Calculated properties

ordered GaTe0.5Se0.25S0.25 (space group P3m1, No. 156) | HSE06 hybrid DFT | computed widest gap near the Fermi level 0.594 eV | computed gap between filled and empty levels 0.594 eV
TiSi2O6 (space group C222, No. 21) | GGA-PBEsol | formation energy -2.92 eV per atom